crystal, case, functional, remark, result
a-HfO2 (6.7 OH/nm²), "reaction [C6H6N]* + HfCpCl3 → Cl* + [C6H6N]Hf(C5H5)Cl2 (HfCpCl3 = trichloro(cyclopentadienyl)hafnium) at a full inhibitor layer of aniline (bound by aniline + OH* → C6H6N* + H2O; 4.2 per nm²), less one molecule per cell,, 1.19 nm² surface unit cell, gas-phase pressure of 10 Pa", transition-state theory on rev-vdW-DF2//r²SCAN+rVV10, "not checked against measurements; from a constrained structure, not a true saddle; one patch of a glass that a learned potential made; with estimated vibrations", "log10 of the site-normalized net reaction rate in s⁻¹ at 150 °C, with competing channels neglected -5.6; log10 of the site-normalized net reaction rate in s⁻¹ at 250 °C, with competing channels neglected -4.9; log10 of the site-normalized net reaction rate in s⁻¹ at 350 °C, with competing channels neglected -4.4"
bare W(110) slab, "reaction Mo(cht)(CO)3 → Mo(cht)(CO)2* + CO* (Mo(cht)(CO)3 = tricarbonyl(cycloheptatriene)molybdenum) at a full inhibitor layer of butanal (bound by butanal → C4H7O* + ½ H2; 4.0 per nm²), 1.48 nm² surface unit cell, gas-phase pressure of 10 Pa", transition-state theory on rev-vdW-DF2//r²SCAN+rVV10, "not checked against measurements; from a constrained structure, not a true saddle; the inhibitors move aside, over an unknown barrier; the product can fall back, so it assumes a further step that takes 1 s; with estimated vibrations", "log10 of the site-normalized net reaction rate in s⁻¹ at 150 °C, with competing channels neglected -21.0; log10 of the site-normalized net reaction rate in s⁻¹ at 250 °C, with competing channels neglected -17.9; log10 of the site-normalized net reaction rate in s⁻¹ at 350 °C, with competing channels neglected -16.7"
TiN(100) (clean surface), "reaction [C7H6O]* + Mo(CO)6 → [C7H6O]Mo(CO)5* + CO at a full inhibitor layer of benzaldehyde (bound by benzaldehyde → benzaldehyde*; 2.2 per nm²), 1.78 nm² surface unit cell, gas-phase pressure of 10 Pa", transition-state theory on rev-vdW-DF2//r²SCAN+rVV10, not checked against measurements; a higher saddle may lie on the way; its electronic state is in doubt; no saddle was found; other bonds change too; the products lie above the transition state; with estimated vibrations, "log10 of the site-normalized net reaction rate in s⁻¹ at 150 °C, with competing channels neglected -6.3; log10 of the site-normalized net reaction rate in s⁻¹ at 250 °C, with competing channels neglected -5.4; log10 of the site-normalized net reaction rate in s⁻¹ at 350 °C, with competing channels neglected -4.8"
α-cristobalite SiO2(101) with 4.9 NH2 per nm², "reaction N-H* + HfCp(NMe2)3 → N-Hf(NMe2)3* + CpH (HfCp(NMe2)3 = (cyclopentadienyl)tris(dimethylamido)hafnium), 1.63 nm² cell, gas at 10 Pa", transition-state theory on r²SCAN+rVV10, "this method missed its lab check on sticking probabilities; a higher saddle may lie on the way; a lower path may exist; the slab has a lower form; the surface is metastable, as it has a lower form; with estimated vibrations", "log10 of the site-normalized net reaction rate in s⁻¹ at 150 °C, with competing channels neglected -13.5; log10 of the site-normalized net reaction rate in s⁻¹ at 250 °C, with competing channels neglected -11.7; log10 of the site-normalized net reaction rate in s⁻¹ at 350 °C, with competing channels neglected -10.5; log10 of the site-normalized net reaction rate in s⁻¹ at 450 °C, with competing channels neglected -9.6"
bare Cu(111) slab, "reaction [C3H7O]* + HfCp(NMe2)3 → NMe2* + [C3H7O]Hf(C5H5)(NMe2)2 (HfCp(NMe2)3 = (cyclopentadienyl)tris(dimethylamido)hafnium) at a full inhibitor layer of isopropanol (bound by iPrOH → C3H7O* + ½ H2; 3.4 per nm²), less one molecule per cell,, 1.48 nm² surface unit cell, gas-phase pressure of 10 Pa", transition-state theory on rev-vdW-DF2//r²SCAN+rVV10, not checked against measurements; a lower path may exist; with estimated vibrations, "log10 of the site-normalized net reaction rate in s⁻¹ at 150 °C, with competing channels neglected -16.0; log10 of the site-normalized net reaction rate in s⁻¹ at 250 °C, with competing channels neglected -14.0; log10 of the site-normalized net reaction rate in s⁻¹ at 350 °C, with competing channels neglected -12.6"